Calculated properties

RbMgCl$_{3}$(10$\bar{1}$1) surface in P6$_{3}$/mmc, #194, terminated by Rb (out of RbCl) over RbCl$_{3}$, RbCl and Mg, from the bulk band edges by r²SCAN+rVV10 => ionization potential 6.35 eV
CsNb4Br11 in Pmma, O on Br's site, site 4j at 0.09 0.5 0.22, in the growth that favours it most by r²SCAN+rVV10 with HSE06 band edges => formation energy with Fermi level in mid gap 1.06 eV
FeAlO(PO$_{4}$) in P2$_{1}$/c, #14, (100) face, terminated by Fe over O, from the bulk band edges by r²SCAN+U => ionization potential 6.19 eV
GaAl3Sb4 in P-43m, (210) surface, ending in half a plane of GaAl over 2 Sb by r²SCAN+rVV10 => surface energy 0.96 J/m2